Calculated properties

KTl2V3F12 [R-3m] by r2SCAN+U shifted to the HSE06 gap => photon energy at which the direct absorption coefficient reaches 1 μm⁻¹ 3.47 eV, theoretical excess of the optical onset over the energy gap 0.35 eV, photon energy at which the direct absorption coefficient reaches 10 μm⁻¹ 6.99 eV, α_dir(589 nm) 0.00 per μm, theoretical maximum power conversion efficiency of a 0.5 μm thick solar cell from direct absorption 1.1 %
MgZnV2O6 [Cm] by r2SCAN+U shifted to the HSE06 gap => photon energy at which the direct absorption coefficient reaches 1 μm⁻¹ 3.34 eV, theoretical excess of the optical onset over the energy gap 0.16 eV, photon energy at which the direct absorption coefficient reaches 10 μm⁻¹ 4.05 eV, α_dir(589 nm) 0.00 per μm, theoretical maximum power conversion efficiency of a 0.5 μm thick solar cell from direct absorption 1.8 %
Li7SbO6 [R3] by r2SCAN shifted to the HSE06 gap => photon energy at which the direct absorption coefficient reaches 1 μm⁻¹ 5.75 eV, theoretical excess of the optical onset over the energy gap 0.07 eV, photon energy at which the direct absorption coefficient reaches 10 μm⁻¹ 6.30 eV, α_dir(589 nm) 0.00 per μm, theoretical maximum power conversion efficiency of a 0.5 μm thick solar cell from direct absorption 0.0 %
C6H8Cl3NO [P21/c] by r2SCAN+rVV10 shifted to the HSE06 gap => photon energy at which the direct absorption coefficient reaches 1 μm⁻¹ 4.84 eV, theoretical excess of the optical onset over the energy gap 0.23 eV, photon energy at which the direct absorption coefficient reaches 10 μm⁻¹ 4.95 eV, α_dir(589 nm) 0.00 per μm, theoretical maximum power conversion efficiency of a 0.5 μm thick solar cell from direct absorption 0.0 %
CsPbAsO4 [P21/m] by r2SCAN shifted to the HSE06 gap => photon energy at which the direct absorption coefficient reaches 1 μm⁻¹ 4.78 eV, theoretical excess of the optical onset over the energy gap 0.05 eV, photon energy at which the direct absorption coefficient reaches 10 μm⁻¹ 5.31 eV, α_dir(589 nm) 0.00 per μm, theoretical maximum power conversion efficiency of a 0.5 μm thick solar cell from direct absorption 0.0 %
Na2TlAlO4 [I-4] by r2SCAN shifted to the HSE06 gap => photon energy at which the direct absorption coefficient reaches 1 μm⁻¹ 3.40 eV, theoretical excess of the optical onset over the energy gap 0.35 eV, photon energy at which the direct absorption coefficient reaches 10 μm⁻¹ 3.73 eV, α_dir(589 nm) 0.00 per μm, theoretical maximum power conversion efficiency of a 0.5 μm thick solar cell from direct absorption 1.5 %
CaNbSbO6 [P-31c] by r2SCAN shifted to the HSE06 gap => photon energy at which the direct absorption coefficient reaches 1 μm⁻¹ 4.78 eV, theoretical excess of the optical onset over the energy gap 0.36 eV, photon energy at which the direct absorption coefficient reaches 10 μm⁻¹ 5.07 eV, α_dir(589 nm) 0.00 per μm, theoretical maximum power conversion efficiency of a 0.5 μm thick solar cell from direct absorption 0.0 %
RbLiGeBr4 [P21/m] by r2SCAN+rVV10 shifted to the HSE06 gap => photon energy at which the direct absorption coefficient reaches 1 μm⁻¹ 3.52 eV, theoretical excess of the optical onset over the energy gap 0.00 eV, photon energy at which the direct absorption coefficient reaches 10 μm⁻¹ 3.98 eV, α_dir(589 nm) 0.00 per μm, theoretical maximum power conversion efficiency of a 0.5 μm thick solar cell from direct absorption 1.2 %
M-YTaO4 by r2SCAN shifted to the HSE06 gap => photon energy at which the direct absorption coefficient reaches 1 μm⁻¹ 6.03 eV, theoretical excess of the optical onset over the energy gap 0.28 eV, photon energy at which the direct absorption coefficient reaches 10 μm⁻¹ 6.27 eV, α_dir(589 nm) 0.00 per μm, theoretical maximum power conversion efficiency of a 0.5 μm thick solar cell from direct absorption 0.0 %
BiAsO4 [Cmcm] by r2SCAN shifted to the HSE06 gap + SOC => photon energy at which the direct absorption coefficient reaches 1 μm⁻¹ 4.35 eV, theoretical excess of the optical onset over the energy gap 0.10 eV, photon energy at which the direct absorption coefficient reaches 10 μm⁻¹ 4.39 eV, α_dir(589 nm) 0.00 per μm, theoretical maximum power conversion efficiency of a 0.5 μm thick solar cell from direct absorption 0.0 %
BaIrH5 [Pna21] by r2SCAN shifted to the HSE06 gap => photon energy at which the direct absorption coefficient reaches 1 μm⁻¹ 3.93 eV, theoretical excess of the optical onset over the energy gap 0.28 eV, photon energy at which the direct absorption coefficient reaches 10 μm⁻¹ 4.00 eV, α_dir(589 nm) 0.00 per μm, theoretical maximum power conversion efficiency of a 0.5 μm thick solar cell from direct absorption 0.1 %
C20H11F2NO2 [P-1] by r2SCAN+rVV10 shifted to the HSE06 gap => photon energy at which the direct absorption coefficient reaches 1 μm⁻¹ 2.81 eV, theoretical excess of the optical onset over the energy gap 0.03 eV, photon energy at which the direct absorption coefficient reaches 10 μm⁻¹ 2.89 eV, α_dir(589 nm) 0.00 per μm, theoretical maximum power conversion efficiency of a 0.5 μm thick solar cell from direct absorption 5.4 %
KMgAlCl6 [P-31c] by r2SCAN+rVV10 shifted to the HSE06 gap => photon energy at which the direct absorption coefficient reaches 1 μm⁻¹ 6.76 eV, theoretical excess of the optical onset over the energy gap 0.11 eV, photon energy at which the direct absorption coefficient reaches 10 μm⁻¹ 7.16 eV, α_dir(589 nm) 0.00 per μm, theoretical maximum power conversion efficiency of a 0.5 μm thick solar cell from direct absorption 0.0 %
Cs2Ag2MgBr6 [R-3m] by r2SCAN+rVV10 shifted to the HSE06 gap => photon energy at which the direct absorption coefficient reaches 1 μm⁻¹ 3.25 eV, theoretical excess of the optical onset over the energy gap 0.07 eV, photon energy at which the direct absorption coefficient reaches 10 μm⁻¹ 4.64 eV, α_dir(589 nm) 0.00 per μm, theoretical maximum power conversion efficiency of a 0.5 μm thick solar cell from direct absorption 2.5 %
NaCe2TaO6 [P21/c] by r2SCAN+U shifted to the HSE06 gap => photon energy at which the direct absorption coefficient reaches 1 μm⁻¹ 3.85 eV, theoretical excess of the optical onset over the energy gap 0.32 eV, photon energy at which the direct absorption coefficient reaches 10 μm⁻¹ 6.69 eV, α_dir(589 nm) 0.00 per μm, theoretical maximum power conversion efficiency of a 0.5 μm thick solar cell from direct absorption 0.4 %
SrCo(AsO4)(OH) [P212121] by r2SCAN+U shifted to the HSE06 gap => photon energy at which the direct absorption coefficient reaches 1 μm⁻¹ 4.54 eV, theoretical excess of the optical onset over the energy gap 0.43 eV, photon energy at which the direct absorption coefficient reaches 10 μm⁻¹ 5.60 eV, α_dir(589 nm) 0.00 per μm, theoretical maximum power conversion efficiency of a 0.5 μm thick solar cell from direct absorption 0.0 %